DFT results

Compound & Symmetry & Theory & Result \\
\hline
ScZr2P2 & P4/mbm, #127 & r2SCAN meta-GGA & reflectance (λ = 450 nm) 41 %; reflectance (λ = 550 nm) 47 %; reflectance (λ = 633 nm) 46 %; reflectance (λ = 650 nm) 47 % \\
Ca3Ag3Zn2 & Cmcm, #63 & r2SCAN meta-GGA & bulk modulus B 49 GPa \\
NaBiSnCl6 & P-31c & r2SCAN+rVV10 & zz component of the Na electric-field-gradient tensor in its principal axis system 0.04 ×10²¹ V/m²; quadrupole asymmetry parameter for sodium 0.00; abs(C_Q) for Na 0.102 MHz; frequency of the uppermost Na NQR line 0.051 MHz; zz component of the Bi electric-field-gradient tensor in its principal axis system 3.66 ×10²¹ V/m²; quadrupole asymmetry parameter for bismuth 0.00 \\
Sc(SO4)Cl & P4/nmm & r2SCAN meta-GGA & E(VB) − E(VB−1) 0.00 eV \\